formula  symmetry  system  functional  remark  result
VCrIr6  #187  palladium on the iridium site (Pd_Ir) (site 2 of 2), 1 in 18  TASK  -  electronic density of states near the Fermi level (within about 0.4 eV) 0.654 states/eV per atom
Li4OBr2 (100) surface  #139  9.7 Å film  HSE06  -  surface energy σ 0.4 J/m²
CoNiGe (110) surface  #26  10.0 Å film  r²SCAN  -  electron work function 4.8 eV
WPt8  #139  -  EAM (force field)  -  bulk modulus B_0 247 GPa
Si5C  #36  neutral missing silicon atom (v_Si) (site 5 of 5), 60-atom cell, C-rich  HSE06  doubtful: it includes the strain energy of another functional's geometry  energy of formation 1.6 eV
MgFe2  #194  neutral iron antisite on the magnesium site (Fe_Mg), 36-atom cell  r²SCAN  -  electronic density of states near the Fermi level (within about 0.4 eV) 0.711 states/eV per atom; spin polarization P close to the Fermi level -51.91 %; net magnetic moment of the simulation cell (spin only) 62.65 μ_B; maximum atom-resolved spin moment 3.142 μ_B
PdNb2S6  #12  tellurium on the sulfur site (Te_S) (site 2 of 3), 1 in 18  rVV10  -  substitution energy 1.1 eV
CaLaRu2Sn2  #99  bismuth on the tin site (Bi_Sn) (site 2 of 2), 1 in 8  PET-OMat-S (machine-learned potential)  -  substitution energy 0.4 eV